{"compound": "As7IrNi7Se8Te", "space_group": "P1, triclinic", "method": "OFR2", "enthalpy of formation [eV per atom]": -0.34}
{"compound": "rubidium lithium vanadium selenide (Rb2LiVSe4)", "space_group": "Fddd, orthorhombic", "method": "r2SCAN+rVV10", "enthalpy of formation [eV per atom]": -1.24}
{"compound": "SrCaY2F10", "space_group": "I4/mmm", "method": "r2SCAN+rVV10", "enthalpy of formation [eV per atom]": -4.38}
{"compound": "nickel platinum phosphide (Ni4Pt2P)", "space_group": "P4/mmm, tetragonal", "method": "r2SCAN meta-GGA", "enthalpy of formation [eV per atom]": -0.24}